Simulation summary

We ran r2SCAN meta-GGA on TiAlSi in Fdd2 and found that its calculated VBM–CBM gap is 0.0 eV.